Task: estimate the DFT-LDA result for Cu3Mg [P-3m1] (P = 2 GPa).
Answer: a-axis lattice constant 2.642 Å, cell length c 8.144 Å, crystal density 7.248 g/cm3, mean distance to the closest neighbouring atom 2.502 Å and ⟨d_NN⟩ (Mg site, 12-fold coordination) 2.637 Å